Computed values

Crystal & Symmetry & System & lab value & Theory & Remark & Result \\
\hline
Ag$_2$PbCdCl$_6$ & R3 & - & - & DFT (LDA) & - & formation energy -1.1 eV per atom \\
Na$_2$Be$_2$PAs & P-6m2 & - & - & DFT-PBEsol & - & mean electron effective mass 0.52 electron masses \\
TiTa$_5$C$_3$ & R3 & - & - & PBEsol+DMFT & - & largest lasting moment of a d shell in the paramagnet 0.082 μB; largest instantaneous moment of a d shell 1.535 μB; mass enhancement of the quasiparticles 1.023 \\
CsCuS & Cmcm & +1.2% uniaxial strain along [010] & - & DFT-r2SCAN & - & lowest optical phonon at the zone centre (negative if imaginary) 33.89 cm⁻¹; mean electronic relative permittivity 3.893; long-wavelength refractive index (mean over directions) 1.973 \\
Cu$_2$CdHfSe$_2$Te$_2$ & Fmm2 & under biaxial strain of -0.5% in the (001) plane & - & DFT-PBEsol & doubtful & mean electronic relative permittivity 10.89; long-wavelength refractive index (mean over directions) 3.300 \\
Zr$_2$HfGeO$_8$ & I-4 & - & - & DFT-PBEsol & - & bulk modulus 219 GPa \\
scheelite-type ZrSiO$_4$ & - & 15 GPa & - & DFT-HSE06 & - & calculated smallest direct gap 6.263 eV \\
SiSTe & R-3m & -1.5% biaxial strain in the (0001) plane & - & HSE06+D3(BJ) & - & lowest optical phonon at the zone centre (negative if imaginary) 30.17 cm⁻¹ \\
Cu$_4$ZrS$_4$ & I-42m & - & - & MACE-MPA-0 (machine-learned potential) & - & formation energy -0.6 eV per atom \\
dhcp Pd & P6$_3$/mmc & +0.8% uniaxial deformation along [11-20] & unstrained Pd (Fm-3m): density 12 g/cm³ (near STP) & DFT-r2SCAN & - & lattice constant a 2.748 Å; lattice constant c 9.089 Å; density 11.81 g/cm³; mean distance to the nearest neighbour 2.748 Å; shortest distance from Pd to its first shell of neighbours 2.748 Å; longest distance from Pd to its first shell of neighbours 2.788 Å \\
L12 MnNi$_3$ & - & -2% uniaxial deformation along [001] & - & DFT-HSE06 & without LO-TO splitting & highest zone-center phonon frequency 296 cm⁻¹ \\
ZrTi$_3$C$_2$S$_2$ & P3m1 & - & - & optB88-vdW & - & volume 13 Å³ per atom \\